DFT results

When TaSbO5 (space group P4/n) is calculated with r2SCAN, the formation energy per atom is -2.1 eV/atom.
We ran LDA on CsScCdF6 (space group P312) and found that its formation energy per atom is -3.3 eV/atom.
We ran rMS-RPBEl on Ta₂NbPt (space group Fm3̄m) and found that its formation energy per atom is -0.3 eV/atom.
When AlGa₃N₂PAs (space group Cm) is calculated with r2SCAN, the formation energy per atom is -0.4 eV/atom.
When BaAgF₆ (space group R3̄m) is calculated with PBEsol, the formation energy per atom is -2.0 eV/atom.
We ran PBEsol on CsHBrI (space group Pm) and found that its formation energy per atom is -1.1 eV/atom.
We ran PET-OMat-S (machine-learned potential) on BeCuAgGeSe₄ (space group I4̄) and found that its formation energy per atom is -0.3 eV/atom.
We ran optB86b-vdW on Na₃Mg₂BiO₆ (space group C2/m) and found that its formation energy per atom is -2.0 eV/atom.